DFT results

Calculations on ZnGeO3 [Ibam] with DFT (PBE) yield a density of 4.298 g/cm³, a mean distance to the nearest neighbour of 1.809 Å, a lattice constant a of 9.888 Å, a lattice constant b of 10.08 Å, a lattice constant c of 5.769 Å and a mean distance from the Ge site to its 4 nearest neighbours of 1.768 Å.
Calculations on nickel trialuminide (NiAl$_{3}$) [Imm2] with DFT (PBE) yield a density of 3.951 g/cm³, a mean distance to the nearest neighbour of 2.473 Å, a lattice constant a of 3.056 Å, a lattice constant b of 8.098 Å, a lattice constant c of 4.744 Å and a mean distance from the Ni site to its 12 nearest neighbours of 2.743 Å. When NiAl3 (Pnma) is measured, the density is 3.957 g/cm³ (X-ray).